Simulation summary

## InHF → InF + H (gas phase)
PBE0-D3(BJ)//ωB97X-D3(BJ) results
remark: not checked against measurements
bond dissociation energy at 0 K: 0.70 eV

## the gas-phase dissociation GeHF2 → GeF2 + H
CCSD(T)//ωB97X-D3(BJ) results
remark: not checked against measurements
bond dissociation energy at 0 K: 1.00 eV

## gas-phase dissociation HtBu-amd → (CH3)2CNC(CH3)NHC(CH3)3 + CH3, parent molecule: N,N'-di-tert-butylacetamidine
B2GP-PLYP-D3(BJ)//ωB97X-D3(BJ) results
remark: not checked against measurements
bond dissociation energy at 0 K: 3.10 eV

## MoO₂Br₂ → MoOBr₂ + O (gas phase)
B2GP-PLYP-D3(BJ)//ωB97X-D3(BJ) results
remark: not checked against measurements
bond dissociation energy at 0 K: 6.41 eV

## bond scission in a free RuO(OH)₂ molecule to form RuO(OH) and OH
r²SCAN-D4//ωB97X-D3(BJ) results
remark: not checked against measurements; a ground state's spin is unsure
bond dissociation energy at 0 K: 3.80 eV

## gas-phase dissociation SnMe2 → SnMe + CH3
B2GP-PLYP-D3(BJ)//ωB97X-D3(BJ) results
remark: not checked against measurements
bond dissociation energy at 0 K: 2.31 eV

## GaH(AsH₃) → Ga(AsH₃) + H (gas phase)
B2GP-PLYP-D3(BJ)//ωB97X-D3(BJ) results
remark: not checked against measurements
bond dissociation energy at 0 K: 2.73 eV

## gas-phase dissociation BH3(NHMe2) → BH2(NHMe2) + H
ωB97M-V//ωB97X-D3(BJ) results
remark: not checked against measurements
bond dissociation energy at 0 K: 4.37 eV

## bond scission in a free C₂F₃ molecule to form CF₂ and CF, parent molecule: trifluorovinyl radical
B2GP-PLYP-D3(BJ)//ωB97X-D3(BJ) results
remark: not checked against measurements
bond dissociation energy at 0 K: 2.80 eV

## the gas-phase dissociation MoCl(NCMe) → MoCl + MeCN, NCMe: acetonitrile
ωB97M-V//ωB97X-D3(BJ) results
remark: not checked against measurements; a ground state's spin is unsure
bond dissociation energy at 0 K: 1.32 eV

## gas-phase dissociation SeHPh → SeH + Ph
CCSD(T)//ωB97X-D3(BJ) results
remark: not checked against measurements
bond dissociation energy at 0 K: 3.18 eV

## the gas-phase dissociation GeMeBr → GeMe + Br
B2GP-PLYP-D3(BJ)//ωB97X-D3(BJ) results
remark: not checked against measurements
bond dissociation energy at 0 K: 3.58 eV

## the gas-phase dissociation MgMe(NH2) → Mg(NH2) + CH3
PBE0-D3(BJ)//ωB97X-D3(BJ) results
remark: not checked against measurements
bond dissociation energy at 0 K: 2.60 eV

## bond scission in a free InCl₃(AsH₃) molecule to form InCl₃ and AsH₃
CCSD(T)//ωB97X-D3(BJ) results
remark: not checked against measurements
bond dissociation energy at 0 K: 0.57 eV

## SiHCl₃ → SiCl₃ + H (gas phase)
B2GP-PLYP-D3(BJ)//ωB97X-D3(BJ) results
remark: not checked against measurements
bond dissociation energy at 0 K: 3.80 eV

## the gas-phase dissociation SiH(NiPr2) → Si(NiPr2) + H
ωB97M-V//ωB97X-D3(BJ) results
remark: not checked against measurements
bond dissociation energy at 0 K: 3.27 eV

## gas-phase dissociation BMe(OMe) → BMe + OCH3
ωB97M-V//ωB97X-D3(BJ) results
remark: not checked against measurements
bond dissociation energy at 0 K: 4.54 eV

## the gas-phase dissociation ReO2H → Re(O)H + O
r²SCAN-D4//ωB97X-D3(BJ) results
remark: not checked against measurements; a ground state's spin is unsure
bond dissociation energy at 0 K: 7.08 eV

## gas-phase atomization of NiF to Ni + F
PBE0-D3(BJ)//ωB97X-D3(BJ) results
remark: not checked against measurements
bond dissociation energy at 0 K: 4.15 eV

## the gas-phase dissociation HfCl2Br → HfClBr + Cl
B2GP-PLYP-D3(BJ)//ωB97X-D3(BJ) results
remark: not checked against measurements
bond dissociation energy at 0 K: 5.21 eV

## gas-phase dissociation InH2(NMe3) → InH2 + NMe3
ωB97M-V//ωB97X-D3(BJ) results
remark: not checked against measurements
bond dissociation energy at 0 K: 0.77 eV

## Mo–OH bond cleavage in gas-phase Mo(OH)
ωB97M-V//ωB97X-D3(BJ) results
remark: not checked against measurements
bond dissociation energy at 0 K: 3.62 eV

## gas-phase dissociation PtMe3(OH) → PtMe2(OH) + CH3
PBE0-D3(BJ)//ωB97X-D3(BJ) results
remark: not checked against measurements
bond dissociation energy at 0 K: 2.03 eV

## HNO → NO + H (gas phase)
r²SCAN-D4//ωB97X-D3(BJ) results
remark: not checked against measurements
bond dissociation energy at 0 K: 1.88 eV